At the r2SCAN+D3(BJ) level, S2As2O9 (P21/c) (at 1 GPa) shows a lowest optical phonon at the zone centre (negative if imaginary) of 27.84 cm⁻¹. At the SevenNet-l3i5 (machine-learned potential) level, Hg2Cd2S3Te (Pmmm) shows a lowest optical phonon at the zone centre (negative if imaginary) of -72.07 cm⁻¹. At the PET-OMat-S (machine-learned potential) level, Mn3Co (P4/nmm) shows a lowest optical phonon at the zone centre (negative if imaginary) of 96.69 cm⁻¹. At the r2SCAN+D3(BJ) level, C16H30Si2 (P-1) shows a lowest optical phonon at the zone centre (negative if imaginary) of 45.43 cm⁻¹. According to PET-OMat-S (machine-learned potential), CoNi4Ag3 (P4mm) has a lowest optical phonon at the zone centre (negative if imaginary) of 92.98 cm⁻¹. According to DFT (PBEsol), CuV5C2 (Immm) has a lowest optical phonon at the zone centre (negative if imaginary) of 107.1 cm⁻¹. According to hybrid DFT (HSE06), FeCr3 (Pm-3n) (remark: doubtful) has a lowest optical phonon at the zone centre (negative if imaginary) of -76.56 cm⁻¹. According to PET-OMat-S (machine-learned potential), ScMgSi6 (P4/mmm) has a lowest optical phonon at the zone centre (negative if imaginary) of 36.64 cm⁻¹. According to EAM (force field), Al5Ni (P-3m1) has a lowest optical phonon at the zone centre (negative if imaginary) of 61.78 cm⁻¹. At the MACE-MPA-0 (machine-learned potential) level, GaAl3Sr2Se8 (Pm) shows a lowest optical phonon at the zone centre (negative if imaginary) of 42.22 cm⁻¹. At the MACE-MPA-0 (machine-learned potential) level, AlNbN (P4/nmm) shows a lowest optical phonon at the zone centre (negative if imaginary) of 105.2 cm⁻¹. According to DFT (r2SCAN), NiAuBa2Sb2 (P-6m2) has a lowest optical phonon at the zone centre (negative if imaginary) of 41.55 cm⁻¹.